First-principles data

crystal	symmetry	theory	magnetic moment [μ_B/atom]
tetragonal AgInTe2	P-4m2	r2SCAN+rVV10	0.00
cubic MgGe64	P-43m	r2SCAN+rVV10	0.00